| crystal | symmetry | system | functional | remark | result |
|---|---|---|---|---|---|
| monoclinic hafnia | - | Rh at an interstitial site (Rhᵢ), charge +3, atom: Hf with 7 O at 2.03 to 2.29 Å and 1 Rh at 2.59 Å, 2.6 Å from the defect | PBEsol ΔSCF on r²SCAN geometries | such values missed their lab check, which had only other elements; the frozen core may make Hf's shifts 10 to 20% too large | Hf 4f XPS chemical shift relative to the defect-free host 0.45 eV |
| single-layer WSe₂ with an amorphous HfO₂ overlayer | - | Hf atom (bonded to 6 O at 2.03 to 2.15 Å; 6.0 Å into the amorphous HfO2 from the interface) in a stack | PBEsol ΔSCF on HSE06+D3(BJ) geometries | atoms' shifts narrowly missed their lab check; one small model of the interface; the frozen core made Hf's shifts 21% too large in test molecules | Hf 4f binding energy shift relative to the average inside the amorphous HfO₂ 0.01 eV; Hf 4f binding energy shift without final-state screening, measured from the average line inside the amorphous HfO₂ 0.00 eV; core-hole screening contribution to the Hf 4f shift with respect to the average line in the interior of the amorphous HfO₂ 0.01 eV |
| alpha-quartz SiO2 | P3221 | C on Si's site next to Hf on Si's site, charge 0, atom: Hf with 4 O at 1.92 to 1.96 Å, part of the defect | r²SCAN ΔSCF | such values missed their lab check, which had only other elements; the frozen core may make Hf's shifts 10 to 20% too large | Hf 4f core-level shift with respect to Hf_Si in the 0 charge state 0.22 eV; Hf 4f BE shift due to initial-state effects, relative to the Hf-on-Si defect at q = 0 0.27 eV; final-state screening term in ΔEB(Hf 4f) relative to Hf_Si(q = 0) -0.05 eV |
| amorphous HfO2 on amorphous InGa3Zn2O8 | - | Hf atom (bonded to 7 O at 2.08 to 2.29 Å; 4.8 Å into the amorphous HfO2 from the interface) in a stack | r²SCAN ΔSCF on HSE06 geometries | atoms' shifts narrowly missed their lab check; one small model of the interface; the frozen core made Hf's shifts 21% too large in test molecules | Hf 4f binding energy shift relative to the average inside the amorphous HfO₂ -0.13 eV |
| amorphous In₃GaZn₂O₈ with an amorphous HfO₂ overlayer | - | Hf atom (bonded to 6 O at 1.97 to 2.24 Å; 2.5 Å from the defect's centre; 0.6 Å into the amorphous HfO2 from the interface) at an O vacancy (charge +2; 1.6 Å into the amorphous In3GaZn2O8 from the interface) in a stack | PBEsol ΔSCF on HSE06 geometries | atoms' shifts narrowly missed their lab check; one small model of the interface; includes a wider rearrangement of the stack; the frozen core made Hf's shifts 21% too large in test molecules | Hf 4f core-level shift relative to the same atom in the defect-free structure 0.25 eV; ΔEB^initial(Hf 4f) vs. the same atom without the defect 0.23 eV; final-state term of ΔEB(Hf 4f) relative to the same atom in the defect-free model 0.02 eV |
| amorphous HfO₂ sandwiched between two Pt(111) electrodes | - | Hf atom (bonded to 5 O at 2.02 to 2.19 Å and 2 Pt at 2.63 to 3.39 Å; 2.3 Å into the amorphous HfO2 from the electrode's outer plane) in a stack | PBEsol ΔSCF on r²SCAN geometries | atoms' shifts narrowly missed their lab check; one small model of the interface; the stack has a lower, rebuilt form; the shift's zero is unsure by a few tenths of an eV; the frozen core made Hf's shifts 21% too large in test molecules | core-level shift (CLS) of Hf 4f from its mean binding energy in amorphous HfO₂ between 3 and 5.5 Å from the metal -0.47 eV; initial-state term of ΔEB(Hf 4f) relative to the mean EB at 3–5.5 Å from the metal in the a-HfO₂ -0.05 eV; core-hole screening contribution to the Hf 4f shift with respect to the average line in the amorphous HfO₂ between 3 and 5.5 Å from the metal -0.42 eV |
| amorphous Al₂O₃ with an amorphous HfO₂ overlayer | - | Hf atom (bonded to 6 O at 1.93 to 2.79 Å; 2.5 Å from the defect's centre; 1.1 Å into the amorphous HfO2 from the interface) at an O vacancy (charge +2; 1.0 Å into the amorphous Al2O3 from the interface) in a stack | PBEsol ΔSCF on HSE06 geometries | atoms' shifts narrowly missed their lab check; one small model of the interface; includes a wider rearrangement of the stack; the frozen core made Hf's shifts 21% too large in test molecules | Hf 4f core-level shift relative to the same atom in the defect-free structure 0.35 eV; ΔEB^initial(Hf 4f) vs. the same atom without the defect 0.37 eV; final-state term of ΔEB(Hf 4f) relative to the same atom in the defect-free model -0.02 eV |
| orthorhombic Hf0.5Zr0.5O2(100) on amorphous SiO2 | - | Hf atom (bonded to 6 O at 1.97 to 2.30 Å; 2.1 Å from the defect's centre; 4.0 Å into the orthorhombic Hf0.5Zr0.5O2 from the interface) at an O vacancy (charge 0; 5.7 Å into the orthorhombic Hf0.5Zr0.5O2 from the interface) in a stack | PBEsol ΔSCF on HSE06 geometries | atoms' shifts narrowly missed their lab check; one small model of the interface; the alloy is an ordered stand-in; the frozen core made Hf's shifts 21% too large in test molecules | core-level Hf 4f binding-energy shift (relative to the mean line inside the orthorhombic Hf0.5Zr0.5O2 without the defect) -0.65 eV; initial-state part of the Hf 4f shift (relative to the mean line inside the orthorhombic Hf0.5Zr0.5O2 without the defect) -0.35 eV; total minus initial-state Hf 4f binding-energy shift, both referenced to the average inside orthorhombic Hf₀.₅Zr₀.₅O₂ without the defect -0.30 eV |
| monoclinic HfO₂(001) film on an amorphous SiO₂ substrate | - | Hf atom (bonded to 6 O at 1.95 to 2.27 Å; 2.3 Å from the defect's centre; 1.4 Å into the monoclinic HfO2 from the interface) at an O vacancy (charge +2; 1.5 Å into the monoclinic HfO2 from the interface) in a stack | HSE06 ΔSCF | atoms' shifts narrowly missed their lab check; one small model of the interface; the frozen core made Hf's shifts 21% too large in test molecules | Hf 4f core-level shift relative to the same atom in the defect-free structure 0.91 eV |
| m-HfO₂(010) with TiN(001) top and bottom electrodes and 7.5 additional O atoms per nm² | - | Hf atom (bonded to 7 O at 2.01 to 2.81 Å; 3.1 Å into the monoclinic HfO2(010) from the electrode's outer plane) in a stack | PBEsol ΔSCF on r²SCAN geometries | atoms' shifts narrowly missed their lab check; one small model of the interface; the shift's zero is unsure by a few tenths of an eV; the frozen core made Hf's shifts 21% too large in test molecules | Hf 4f XPS chemical shift referenced to the average binding energy of sites 3 to 5.5 Å from the metal in monoclinic HfO₂(010) -0.06 eV; hafnium 4f chemical shift excluding final-state screening, referred to the average photoemission line in monoclinic-phase HfO₂(010) between 3 and 5.5 Å from the metal -0.03 eV; final-state contribution to the Hf 4f core-level shift relative to the mean line 3 to 5.5 Å from the metal in monoclinic HfO₂(010) -0.03 eV |
| amorphous InGaZn₄O₇ with an amorphous HfO₂ overlayer | - | Hf atom (bonded to 5 O at 1.94 to 2.19 Å; 0.6 Å into the amorphous HfO2 from the interface) in a stack | r²SCAN ΔSCF on HSE06 geometries | atoms' shifts narrowly missed their lab check; one small model of the interface; the frozen core made Hf's shifts 21% too large in test molecules | Hf 4f binding energy shift relative to the average inside the amorphous HfO₂ -0.30 eV |
| HfSiO₄/Si(001) | - | Hf atom (bonded to 5 O at 1.94 to 2.22 Å; 6.9 Å into the amorphous HfSiO4 from the interface) in a stack | r²SCAN ΔSCF on HSE06 geometries | atoms' shifts narrowly missed their lab check; one small model of the interface; a final state kept from drawing electrons into an empty level; the frozen core made Hf's shifts 21% too large in test molecules | Hf 4f binding energy shift relative to the average inside the amorphous HfSiO₄ 0.06 eV |
| o-phase Hf₀.₅Zr₀.₅O₂ with W(001) top and bottom electrodes and 6.0 added O per nm² | - | Hf atom (bonded to 6 O at 1.95 to 2.74 Å and 1 F at 2.23 Å; bonded to the added F; 3.2 Å into the orthorhombic Hf0.5Zr0.5O2 from the electrode's outer plane that the polarization points away from) at F on O's site (1.9 Å into the orthorhombic Hf0.5Zr0.5O2 from the electrode's outer plane that the polarization points away from) in a stack | PBEsol ΔSCF on r²SCAN geometries | atoms' shifts narrowly missed their lab check; one small model of the interface; the stack has a lower, rebuilt form; the shift's zero is unsure by a few tenths of an eV; the frozen core made Hf's shifts 21% too large in test molecules | core-level Hf 4f binding-energy shift (relative to the mean line 3 to 5.5 Å from the metal in the orthorhombic Hf0.5Zr0.5O2 without the defect) -0.07 eV; initial-state part of the Hf 4f shift (relative to the mean line 3 to 5.5 Å from the metal in the orthorhombic Hf0.5Zr0.5O2 without the defect) -0.14 eV; final-state (screening) part of the Hf 4f shift (relative to the mean line 3 to 5.5 Å from the metal in the orthorhombic Hf0.5Zr0.5O2 without the defect) 0.07 eV |
| single-layer WS₂ with an amorphous HfO₂ overlayer | - | Hf atom (bonded to 6 O at 1.96 to 2.17 Å; 5.2 Å into the amorphous HfO2 from the interface) in a stack | r²SCAN ΔSCF on HSE06+D3(BJ) geometries | atoms' shifts narrowly missed their lab check; one small model of the interface; the frozen core made Hf's shifts 21% too large in test molecules | Hf 4f binding energy shift relative to the average inside the amorphous HfO₂ -0.31 eV |
| amorphous In₂O₃ with an amorphous HfO₂ overlayer | - | Hf atom (bonded to 6 O at 2.04 to 2.33 Å; 1.9 Å from the defect's centre; 0.4 Å into the amorphous HfO2 from the interface) at an O vacancy with added 2 H (charge +4; 0.3 Å into the amorphous In2O3 from the interface) in a stack | r²SCAN ΔSCF on HSE06 geometries | atoms' shifts narrowly missed their lab check; one small model of the interface; includes a wider rearrangement of the stack; atoms move off their sites; the passivant doesn't stay bonded at the defect; the frozen core made Hf's shifts 21% too large in test molecules | Hf 4f CLS vs. mean BE inside defect-free a-HfO₂ 0.40 eV |
| HfZrO₄ (HZO) | Pc | F-on-O substitution (F_O), polar orthorhombic phase, Hf and Zr in alternate (001) planes, charge +1, on the O site with 2 Hf at 2.04 to 2.13 Å and 1 Zr at 2.17 Å, atom: Hf with 6 O at 2.09 to 2.21 Å and 1 F at 2.14 Å, 2.1 Å from the defect | PBEsol ΔSCF on r²SCAN geometries | such values missed their lab check, which had only other elements; the frozen core may make Hf's shifts 10 to 20% too large | Hf 4f XPS chemical shift relative to the defect-free host 0.40 eV |
| TiN(111)/orthorhombic Hf₀.₅Zr₀.₅O₂/TiN(111) stack | - | Hf atom (bonded to 5 O at 2.07 to 2.56 Å and 1 N at 2.14 Å; bonded to the added N; 2.7 Å into the orthorhombic Hf0.5Zr0.5O2 from the electrode's outer plane that the polarization points away from) at N on O's site (1.4 Å outside the electrode's outer plane that the polarization points away from) in a stack | PBEsol ΔSCF on r²SCAN geometries | atoms' shifts narrowly missed their lab check; one small model of the interface; the stack's own moments are left out; without the defect, a final state screened by an electron from the metal, up to 1 eV under the poorly screened one; a final state screened by an electron from the metal, up to 1 eV under the poorly screened one; the frozen core made Hf's shifts 21% too large in test molecules | Hf 4f core-level shift relative to the same atom in the defect-free structure -0.19 eV; ΔEB^initial(Hf 4f) vs. the same atom without the defect -0.26 eV; final-state term of ΔEB(Hf 4f) relative to the same atom in the defect-free model 0.07 eV |
| HfO₂ layer on the (0001) surface of GaN | - | Hf atom (bonded to 7 O at 2.04 to 2.23 Å; 3.4 Å into the amorphous HfO2 from the interface at the N face (000-1) of GaN) in a stack | r²SCAN ΔSCF on HSE06 geometries | atoms' shifts narrowly missed their lab check; one small model of the interface; the frozen core made Hf's shifts 21% too large in test molecules | Hf 4f binding energy shift relative to the average inside the amorphous HfO₂ -0.39 eV |